DFT results

Q: What does r²SCAN give for the (100) surface of TiGeSi (Fdd2) (4.9 Å film) (remark: doubtful: it includes the strain energy of another functional's geometry)?
A: The surface energy is 1.14 J/m2.

Q: What does LDA give for a sheet of GaGeTe (R-3m) (2 layers)?
A: The electron affinity is 4.22 eV.

Task: estimate the LDA result for tausonite (SrTiO<sub>3</sub>).
Answer: lattice constant a 3.858 Å
Experiment gives it a = 3.9 Å (cubic perovskite, ceramic, 298 K, powder XRD).

Task: estimate the PBEsol result for InAlO<sub>3</sub> (C2/m).
Answer: electron effective mass 0.29 m_e

Q: What does PET-OMAD-S (machine-learned potential) give for NbIn<sub>3</sub>N<sub>4</sub> (Pm-3m)?
A: The shear modulus (Hill average) is 78.63 GPa, the Young's modulus (Hill average) is 207.6 GPa, the highest zone-centre vibration of the computed cell is 505.9 cm⁻¹ and the energy of mixing from InN and NbN in the Fm-3m structure is 214.4 meV/atom.

Task: estimate the LDA result for La substituting for Ba (site 3 of 3) in Ba4Nb2O9 (P63/m) (1 in 8) (remark: doubtful).
Answer: net spin moment of the cell 0.006 μB and largest spin moment on one atom 0.001 μB

Task: estimate the PBEsol result for a neutral B interstitial in Ti2NO (R-3m) (28-atom cell).
Answer: largest shift of a host atom 1.447 Å

Task: estimate the HSE03 result for ordered AlSe<sub>0.5</sub>S<sub>0.5</sub> (R3m).
Answer: computed smallest direct gap 3.059 eV

Q: What does PBE give for hcp Al?
A: The density of states within about 0.4 eV of the Fermi level is 0.414 states/eV per atom.

Task: estimate the PET-OMAD-S (machine-learned potential) result for ordered Sr<sub>0.5</sub>Ca<sub>0.5</sub>Si<sub>2</sub> (P2/c).
Answer: bulk modulus 59 GPa

Task: estimate the PBE result for the (001) surface of ReTe2 (Pa-3) (13.1 Å film).
Answer: work function 4.60 eV

Q: What does LDA give for the (10-10) surface of CaGa2 (P63/mmc) (7.7 Å film) (remark: doubtful)?
A: The density of states within about 0.2 eV of the Fermi level is 0.761 states/eV per atom.